With DFT-HSE06, we obtain for PoSe2 in R-3m (+2% uniaxial strain along [1-100]) a calculated minimum direct band gap of 0.753 eV.
With r²SCAN+rVV10, we obtain for Sn3Te4 in R-3m an average volume per atom of 32.9 Å^3/atom.